compound & symmetry & theory & K$_0$ [GPa] & experimental value \\
\hline
GdNiGe$_3$ & Cmmm, #65 & r2SCAN meta-GGA & 105 & - \\
HfZr & P-6m2 & r2SCAN+rVV10 & 105 & - \\
VSb$_3$C$_8$N$_8$H$_{20}$F$_{24}$ & P1, #1 & r2SCAN+rVV10 & 19 & - \\
V$_3$AsO & Cmcm, #63 & r2SCAN meta-GGA & 120 & - \\
V$_6$MnGe & Pm$\bar{3}$, #200 & r2SCAN meta-GGA & 166 & - \\
Ta$_6$Fe$_7$ mu phase & - & r2SCAN meta-GGA & 194 & - \\
Gd$_4$Sb$_3$ & I$\bar{4}$3d, #220 & r2SCAN+rVV10 & 69 & - \\
LaRuSb$_2$ & P4/nmm, #129 & r2SCAN+rVV10 & 84 & - \\
Zr$_2$PTe$_2$ & R$\bar{3}$m, #166 & r2SCAN+D4 & 40 & - \\
rutile rhodium(IV) oxide & - & r2SCAN meta-GGA & 256 & - \\
Sc4SeS4 & C2/m & r2SCAN meta-GGA & 73 & - \\
Sr$_9$Ca$_{17}$PbO$_{27}$ & R3m, #160 & r2SCAN meta-GGA & 107 & - \\
FePd$_7$ & I4/mmm, #139 & r2SCAN meta-GGA & 185 & - \\
Ba16MnHf7O32 & P4/mmm & r2SCAN meta-GGA & 118 & - \\
FeVSbO$_6$ & P4$_2$nm, #102 & r2SCAN+U & 226 & - \\
Y$_2$Al$_3$Si & Pmm2, #25 & r2SCAN meta-GGA & 74 & - \\
calcium wolframate (CaWO$_4$) & P2/c, #13 & r2SCAN+U & 88 & CaWO4 (scheelite, I41/a): bulk modulus 76.5 GPa (single crystal, 298 K, adiabatic) \\
cubic perovskite potassium trifluoromagnesate & - & r2SCAN meta-GGA & 78 & bulk modulus 75.11 GPa (perovskite, single crystal, 293 K, adiabatic, ultrasonic pulse) \\
α-VIr & Cmmm, #65 & r2SCAN meta-GGA & 280 & - \\
MnFe$_4$Ga & P$\bar{1}$, #2 & r2SCAN meta-GGA & 135 & - \\
Y$_3$Rh$_2$Au$_3$ & P$\bar{6}$2m, #189 & r2SCAN meta-GGA & 110 & - \\
SrLaPt2P2 & P63/mmc & r2SCAN meta-GGA & 104 & - \\
Cu$_2$ZnSnSe$_2$S$_2$ & Fmm2, #42 & r2SCAN meta-GGA & 70 & - \\
TiTaN & P2/m, #10 & r2SCAN meta-GGA & 252 & - \\